Calculated properties

polar o-phase (Pca21) HfO2 (010) film with 6 layers of metal ions and vacuum on both sides, polar axis c, 2×1 cell, bare, doped with 2 N for O and 1 O vacancy per 53 Å² cell, dopants in the second cation layer at the face with the higher vacuum level before doping | LDA on r2SCAN+rVV10 geometries (remark: the same calculation in r2SCAN+rVV10 missed its lab check; the doped film is only metastable with the dopants in the middle; includes a rearrangement of a face with the dopants in the middle) | segregation energy from the film's middle (negative if favorable): -0.068 eV per N